* Eu$_{4}$SSe$_{2}$Te (Cmmm): r2SCAN+SOC mean density of states in a window of roughly ±0.2 eV centred on E$_{F}$ 1.389 states/eV per atom, largest local spin magnetic moment μ$_{spin}$ 6.504 Bohr magnetons, maximum absolute site-resolved orbital moment m$_{orb}$ 0.238 Bohr magnetons